Calculated properties

Formula	System	Method	Remark	Result
amorphous GaZnO_x (Ga/Zn = 1/1)	Ga atom (bonded to 4 O; 3.83 Å from the defect) at an O vacancy holding two H (charge +2; as one H on metal and a hydroxyl; the missing O was bonded to 1 Ga and 2 Zn; nearest metals Ga at 1.7 Å, Zn at 2.1 Å, Zn at 2.1 Å, Zn at 2.9 Å and Zn at 3.8 Å)	HSE06 on r2SCAN geometries	such values missed their lab check; a learned potential made the glass	⁷¹Ga QCC (C_Q) -14.5 MHz
a-In–Ga–Zn–O with cation ratio In:Ga:Zn = 3:2:1	Ga atom (bonded to 5 O; 2.92 Å from the defect) at interstitial H (charge -1; as H on metal; nearest metals In at 1.8 Å, In at 1.9 Å, Ga at 2.9 Å, Ga at 3.0 Å and Ga at 3.1 Å)	HSE06 on r2SCAN geometries	such values missed their lab check; a learned potential made the glass; usually not the lowest form at this charge; includes a lasting rearrangement of the glass	⁷¹Ga QCC (C_Q) -8.4 MHz
am-Ga2O3	Ga atom (bonded to 5 O; 2.81 Å from the defect) at an O vacancy holding one H (charge -1; as H on metal; the missing O was bonded to 3 Ga; nearest metals Ga at 1.4 Å, Ga at 1.7 Å, Ga at 2.1 Å, Ga at 3.1 Å and Ga at 3.5 Å)	HSE06 on r2SCAN geometries	such values missed their lab check; a learned potential made the glass; metals trap two of the electrons	⁷¹Ga QCC (C_Q) 20.8 MHz
amorphous InGaO_x (In/Ga = 1/5)	Ga atom (bonded to 4 O; 3.45 Å from the defect) at an O vacancy holding one H (charge -1; as H on metal; the missing O was bonded to 3 Ga; nearest metals Ga at 1.8 Å, Ga at 1.8 Å, Ga at 2.6 Å, Ga at 3.4 Å and Ga at 3.5 Å)	LAK on r2SCAN geometries	such values missed their lab check; a learned potential made the glass; metals trap two of the electrons, and in HSE06 such forms are almost never as stable as charge +1; includes a lasting rearrangement of the glass	⁷¹Ga QCC (C_Q) 28.8 MHz
amorphous Ga-Zn oxide (Ga:Zn = 5:1)	Ga atom (bonded to 4 O and 1 H; to 4 O without the defect; 1.78 Å from the defect) at an O vacancy holding one H (charge -1; as H on metal; the missing O was bonded to 2 Ga and 1 Zn; nearest metals Ga at 1.4 Å, Ga at 1.8 Å, Zn at 2.8 Å, Ga at 3.2 Å and Ga at 3.3 Å)	HSE06 on r2SCAN geometries	such values missed their lab check; a learned potential made the glass; metals trap two of the electrons	⁷¹Ga QCC (C_Q) 21.8 MHz
amorphous Ga-Zn oxide (Ga:Zn = 2:1)	Ga atom (bonded to 6 O; 3.76 Å from the defect) at an O vacancy (charge +2; the missing O was bonded to 2 Ga and 2 Zn; nearest metals Ga at 2.2 Å, Zn at 2.4 Å, Ga at 2.4 Å, Zn at 2.7 Å and Zn at 2.8 Å)	r2SCAN meta-GGA	such values missed their lab check; a learned potential made the glass	⁷¹Ga QCC (C_Q) 13.0 MHz; EFG tensor asymmetry 0.74
amorphous Ga-Zn oxide (Ga:Zn = 1:5)	Ga atom (bonded to 4 O; 3.80 Å from the defect) at an O vacancy (charge 0; the missing O was bonded to 1 Ga and 3 Zn; nearest metals Ga at 1.5 Å, Zn at 1.6 Å, Zn at 2.7 Å, Zn at 2.8 Å and Zn at 3.1 Å)	HSE06 on r2SCAN geometries	such values missed their lab check; a learned potential made the glass	⁷¹Ga QCC (C_Q) 17.5 MHz
a-In–Ga–Zn–O with cation ratio In:Ga:Zn = 3:1:1	Ga atom (bonded to 4 O at 1.81 to 1.90 Å) (the higher in coupling of 2 such), quenched sample no. 6, free of defects	r2SCAN meta-GGA	such values missed their lab check; a learned potential made the glass	⁷¹Ga QCC (C_Q) 16.8 MHz; EFG tensor asymmetry 0.69
amorphous In-Ga-Zn oxide (In:Ga:Zn = 2:3:1)	Ga atom (bonded to 4 O; 2.45 Å from the defect) at interstitial H (charge -1; as a hydroxyl; nearest metals Ga at 2.4 Å, Ga at 2.5 Å, In at 2.6 Å, Ga at 2.8 Å and In at 3.2 Å)	LAK on r2SCAN geometries	such values missed their lab check; a learned potential made the glass; the structure isn't a minimum in HSE06; metals trap two of the electrons, and in HSE06 such forms are almost never as stable as charge +1	⁷¹Ga QCC (C_Q) 19.7 MHz
amorphous In-Ga-Zn oxide (In:Ga:Zn = 1:4:1)	Ga atom (bonded to 4 O; 3.40 Å from the defect) at interstitial H (charge -1; as H on metal; nearest metals Ga at 1.6 Å, Zn at 2.7 Å, Ga at 3.1 Å, Ga at 3.2 Å and Zn at 3.3 Å)	r2SCAN meta-GGA	such values missed their lab check; a learned potential made the glass; usually not the lowest form at this charge	⁷¹Ga QCC (C_Q) -13.9 MHz; EFG tensor asymmetry 0.55
amorphous InGaO_x (In/Ga = 1/2)	Ga atom (bonded to 5 O; to 4 O without the defect; 2.71 Å from the defect) at an O vacancy holding two H (charge +2; as one H on metal and a hydroxyl; the missing O was bonded to 3 Ga; nearest metals Ga at 1.8 Å, Ga at 2.3 Å, Ga at 2.7 Å, Ga at 3.0 Å and Ga at 3.0 Å)	r2SCAN meta-GGA	such values missed their lab check; a learned potential made the glass	⁷¹Ga QCC (C_Q) 19.5 MHz; EFG tensor asymmetry 0.63
amorphous InGaO_x (In/Ga = 1/1)	Ga atom (with a share of the trapped electrons; neighbours O at 1.88, 1.88 and 1.94 Å; nearest metal In at 2.67 Å; 1.5 Å from the defect) at an O vacancy (charge 0; the missing O was bonded to 1 In and 2 Ga; nearest metals Ga at 1.5 Å, In at 1.6 Å, Ga at 2.6 Å, Ga at 3.3 Å and In at 3.4 Å)	HSE06 on r2SCAN geometries	such values missed their lab check; a learned potential made the glass; the sign means little, as η is near 1	⁷¹Ga QCC (C_Q) 13.1 MHz; EFG tensor asymmetry 0.99